Calculated properties

Formula & Functional & Remark & Result \\
\hline
the gas-phase protolysis B(CH3)2(OCH3) + CH3OH → B(CH3)(OCH3)2 + CH4 & ωB97X-D3(BJ) & - & ΔS‡(298 K, 1 bar) relative to separated reactants on the singlet surface -176.2 J/(mol K); ZPE(TS) − ΣZPE(isolated reactants) for the singlet path -3.3 kJ/mol \\
ligand-exchange pathway from Al(CH$_3$)$_2$Cl + SiF$_4$ to Al(CH$_3$)ClF + SiF$_3$CH$_3$ in the gas phase & ωB97X-D3(BJ) & - & ΔS‡(298 K, 1 bar) relative to separated reactants on the singlet surface -179.0 J/(mol K); ZPE(TS) − ΣZPE(isolated reactants) for the singlet path 6.5 kJ/mol \\
the gas-phase ligand exchange SnCl4 + Ga(CH3)3 → Sn(CH3)Cl3 + Ga(CH3)2Cl & ωB97X-D3(BJ) & - & ΔS‡(298 K, 1 bar) relative to separated reactants on the singlet surface -179.1 J/(mol K); ZPE(TS) − ΣZPE(isolated reactants) for the singlet path 7.2 kJ/mol \\
gas-phase abstraction WH2Cp2 + CF3 → WHCp2 + CHF3 & ωB97X-D3(BJ) & - & entropy of the doublet transition state relative to the separated reactants at 298 K and 1 bar -152.9 J/(mol K); ZPE contribution to ΔH‡ relative to the separated reactants on the doublet surface -0.6 kJ/mol \\
homogeneous gas-phase protolytic reaction between SiH$_2$Cl$_2$ and CH$_3$CH$_2$OH producing SiH$_2$ClOCH$_2$CH$_3$ and HCl & ωB97X-D3(BJ) & - & ΔS‡(298 K, 1 bar) relative to separated reactants on the singlet surface -172.8 J/(mol K); ZPE(TS) − ΣZPE(isolated reactants) for the singlet path 0.6 kJ/mol \\
the gas-phase ligand exchange Pt(CH3)F5 + Al(CH3)3 → Pt(CH3)2F4 + Al(CH3)2F & ωB97X-D3(BJ) & a species has a lower, rearranged form; a species is a high-lying triplet, not what would really form & entropy of activation at 298 K and 1 bar relative to the separated reactants on the triplet path -138.3 J/(mol K); zero-point component of ΔH‡ for the S = 1 pathway vs. separated reactants -1.0 kJ/mol \\
ligand-exchange pathway from AlH(C$_2$H$_5$)$_2$ + SiH$_4$ to AlH$_2$(C$_2$H$_5$) + SiH$_3$CH$_2$CH$_3$ in the gas phase & ωB97X-D3(BJ) & - & ΔS‡(298 K, 1 bar) relative to separated reactants on the singlet surface -171.2 J/(mol K); ZPE(TS) − ΣZPE(isolated reactants) for the singlet path 14.5 kJ/mol \\
the gas-phase protolysis WOF2I2 + HI → WOFI3 + HF & ωB97X-D3(BJ) & - & ΔS‡(298 K, 1 bar) relative to separated reactants on the singlet surface -146.6 J/(mol K); ZPE(TS) − ΣZPE(isolated reactants) for the singlet path -0.3 kJ/mol \\